Computed values

With LDA, we obtain for C15 NbCr2 (space group Fd-3m) a density of states within about 0.4 eV of the Fermi level of 1.166 states/eV per atom.

With r2SCAN, we obtain for a molybdenum dopant on an iridium site in L10 NbIr (1 in 16) a density of states within about 0.4 eV of the Fermi level of 0.762 states/eV per atom.

With HISS, we obtain for Ca2VIr3 (space group P63/mmc) a density of states within about 0.4 eV of the Fermi level of 0.472 states/eV per atom.

With vdW-DF-C09, we obtain for a lithium dopant on a tantalum site in D022 tantalum trialuminide (1 in 9) a density of states within about 0.4 eV of the Fermi level of 0.215 states/eV per atom.